Computed values

Fe₆AlGaSi₄ (space group P6/mmm) / HSE / density of states N(E) averaged over approximately E_F ± 0.4 eV 0.241 states/eV per atom / spin polarization near the Fermi level -24.59 % / largest atomic spin magnetic moment 2.381 μB
Hf₃NbS₈ (space group P-3m1), Br_S (site 3 of 4), 1 in 24 / r2SCAN+D3(BJ) / density of states N(E) averaged over approximately E_F ± 0.4 eV 0.311 states/eV per atom